First-principles data

the Ti-Fe-Co compound Ti4Fe3Co [Pmmm, #47] was studied in r2SCAN with spin–orbit coupling, where its local orbital moment on Co for spin quantisation along the c axis equals 0.038 Bohr magnetons and its Co orbital moment for magnetization along the b axis equals 0.038 Bohr magnetons.

the Mn-Al compound MnAl10 [Fd-3m, #227] was studied in r2SCAN with spin–orbit coupling, where its m_orb(Mn) for M ∥ a equals 0.007 Bohr magnetons.